Q: What does r²SCAN+rVV10 give for the band of the Si-H stretch of SiH bonded to three Si (3 modes per cell) at the reacting site after the step N-H* + HfCl4 → N-HfCl3* + HCl on Si(100)-2×1 saturated with one NH₂ and one H per dimer (NH₂ groups aligned on one side of the row) (1.2 nm² cell) (remark: the product may have lower forms)?
A: The harmonic wavenumber (intensity-weighted mean) is 2174 cm-1, the anharmonic wavenumber (Morse estimate) is 2095 cm-1 and the harmonic wavenumber with D in place of H is 1563 cm-1.